| compound | symmetry | case | functional | nearest-neighbor distance averaged over all atoms [Å] | slab thickness between the outermost nuclei [Å] | shortest interatomic distance d_min [Å] |
|---|---|---|---|---|---|---|
| perite (PbBiO2Cl) | - | (110) face, slab thickness = 15.3 Å | hybrid DFT (HSE06) | 2.400 | 13.76 | 2.156 |
| BaUTe4 | C2/m | (100) surface, 12.3 Å film | DFT-PBEsol | 3.055 | 10.04 | 2.853 |